Calculated properties

## gaseous AlMe(NHMe), name: methyl(methylamido)aluminium
r2SCAN-D4//ωB97X-D3(BJ) results
remark: not checked against measurements
vertical ionization energy: 7.28 eV
ionization energy (adiabatic): 6.45 eV
vertical electron affinity: 0.47 eV
EA (adiabatic): 0.82 eV
vertical detachment energy of the anion: 1.05 eV